Computed values

r2SCAN run on Sc8CP3S3 [R-3m, rhombohedral] finished: lightness (L*) = 59, a* value = -6, CIE 1976 b* coordinate = -9, CIELAB chroma = 11
r2SCAN run on LaRu2RhB2 [Cmmm] finished: lightness (L*) = 73, a* value = 5, CIE 1976 b* coordinate = -1, CIELAB chroma = 5
r2SCAN run on PdGa2 [Fm-3m, cubic] finished: lightness (L*) = 84, a* value = 7, CIE 1976 b* coordinate = 15, CIELAB chroma = 16
r2SCAN run on Sc2Pd3Al [P-3m1] finished: lightness (L*) = 70, a* value = 16, CIE 1976 b* coordinate = 16, CIELAB chroma = 22
r2SCAN run on MgPtAg [C2/m] finished: lightness (L*) = 84, a* value = -2, CIE 1976 b* coordinate = 8, CIELAB chroma = 8
r²SCAN+rVV10 run on La2FeCo [R3m, rhombohedral] finished: lightness (L*) = 79, a* value = 1, CIE 1976 b* coordinate = 1, CIELAB chroma = 1
r2SCAN run on Hf5S8 [C2/m] finished: lightness (L*) = 48, a* value = 18, CIE 1976 b* coordinate = -10, CIELAB chroma = 20
r2SCAN run on TiTa2AlC2 [P63/mmc] finished: lightness (L*) = 77, a* value = 0.00, CIE 1976 b* coordinate = 4, CIELAB chroma = 4